Calculated properties

1. ordered Hg$_{0.25}$Mg$_{0.75}$O [P$\bar{4}$m2]: optB88-vdW frequency of the lowest Γ-point optical mode (negative values denote imaginary frequencies) 32.23 1/cm
2. ordered Sc$_{0.625}$In$_{0.375}$N [Immm]: PET-OMAD-S (machine-learned potential) frequency of the lowest Γ-point optical mode (negative values denote imaginary frequencies) 116.5 1/cm
3. Ba4Zn2BiAsSb2 [Pm]: GGA-PBEsol frequency of the lowest Γ-point optical mode (negative values denote imaginary frequencies) 42.63 1/cm
4. Rb$_2$MoO$_2$S$_2$ [C2/c]: GGA-PBEsol frequency of the lowest Γ-point optical mode (negative values denote imaginary frequencies) 31.93 1/cm
5. Mo$_4$SnPN$_2$ [P$\bar{6}$m2]: MACE-MPA-0 (machine-learned potential) (remark: doubtful: it relaxed to a cell whose proportions differ from the given one's by over 8%) frequency of the lowest Γ-point optical mode (negative values denote imaginary frequencies) 59.70 1/cm
6. CdSbP [C2], +0.5% [100] uniaxial strain: B3LYP frequency of the lowest Γ-point optical mode (negative values denote imaginary frequencies) 47.76 1/cm
7. Li$_2$Zn$_2$AsP [Cm], +1.2% [100] uniaxial strain: GGA-PBEsol frequency of the lowest Γ-point optical mode (negative values denote imaginary frequencies) 84.55 1/cm
8. Rh5Cu [P4/mmm], at 12 GPa: PET-OMat-S (machine-learned potential) frequency of the lowest Γ-point optical mode (negative values denote imaginary frequencies) 99.26 1/cm
9. La$_2$RhGe [Amm2]: HSE06 hybrid DFT frequency of the lowest Γ-point optical mode (negative values denote imaginary frequencies) 53.35 1/cm
10. Rb2AuCl [Cmcm]: GGA-PBEsol frequency of the lowest Γ-point optical mode (negative values denote imaginary frequencies) 23.48 1/cm
11. ZrPtNi4 [F-43m]: EAM (force field) frequency of the lowest Γ-point optical mode (negative values denote imaginary frequencies) 98.75 1/cm
12. Ag$_3$NbS$_4$ [I$\bar{4}$3m]: r2SCAN meta-GGA frequency of the lowest Γ-point optical mode (negative values denote imaginary frequencies) 23.62 1/cm, relative permittivity ε$_r$ (electronic contribution, averaged over directions) 9.620, orientationally averaged refractive index in the long-wavelength limit 3.102, birefringence n$_∥$ − n$_⊥$ relative to the optic axis 0.000
13. HfPdNiAl [P63mc]: MACE-MPA-0 (machine-learned potential) frequency of the lowest Γ-point optical mode (negative values denote imaginary frequencies) 74.48 1/cm
14. GaSCl [P2$_1$/m], constrained to the AlSCl lattice: r²SCAN+D3(BJ) frequency of the lowest Γ-point optical mode (negative values denote imaginary frequencies) 70.35 1/cm
15. In$_2$SnS [I$\bar{4}$2d], biaxially strained by -0.75% in the (001) plane: r2SCAN meta-GGA frequency of the lowest Γ-point optical mode (negative values denote imaginary frequencies) 41.90 1/cm
16. In$_4$AsPSb$_2$ [I$\bar{4}$]: GGA-PBEsol frequency of the lowest Γ-point optical mode (negative values denote imaginary frequencies) 43.33 1/cm
17. Ir$_2$CuZn [P4mm], -0.75% [100] uniaxial strain: HSE06 hybrid DFT frequency of the lowest Γ-point optical mode (negative values denote imaginary frequencies) 108.4 1/cm
18. ordered ZnS$_{0.5}$Se$_{0.5}$ [I$\bar{4}$2d], biaxially strained by +1% in the (110) plane: r2SCAN meta-GGA frequency of the lowest Γ-point optical mode (negative values denote imaginary frequencies) 80.16 1/cm
19. ZrTaV$_2$Ge$_2$ [P4mm]: r2SCAN meta-GGA frequency of the lowest Γ-point optical mode (negative values denote imaginary frequencies) 91.17 1/cm
20. Ca$_2$Mg$_2$AsS$_2$Cl [Imm2]: GGA-PBEsol frequency of the lowest Γ-point optical mode (negative values denote imaginary frequencies) -52.07 1/cm, relative permittivity ε$_r$ (electronic contribution, averaged over directions) 6.182, orientationally averaged refractive index in the long-wavelength limit 2.486
21. Pt2CuGa [I4/mmm]: PET-OMAD-S (machine-learned potential) frequency of the lowest Γ-point optical mode (negative values denote imaginary frequencies) 84.91 1/cm
22. ScRhNiCd [F$\bar{4}$3m]: DFT-LDA frequency of the lowest Γ-point optical mode (negative values denote imaginary frequencies) 149.2 1/cm
23. AuCd-type MoIr, biaxially strained by +2% in the (001) plane: GGA-PBEsol (remark: doubtful: differences from other cells or methods may come from unequal k-meshes, smearings or other settings) frequency of the lowest Γ-point optical mode (negative values denote imaginary frequencies) 79.02 1/cm
24. WC-type tantalum carbide, sheared by +1.12% between the [11$\bar{2}$0] and [1$\bar{1}$00] axes: GGA-PBEsol frequency of the lowest Γ-point optical mode (negative values denote imaginary frequencies) 504.7 1/cm